Calculated properties

1. Ge₂BiSb₃Te₈ [R3m, rhombohedral]: rev-vdW-DF2 mean atomic volume 31.5 Å^3/atom